Calculated properties

Ti4MoWNi2 (P4/mmm) was studied in PBEsol, where its formation energy equals -0.25 eV per atom.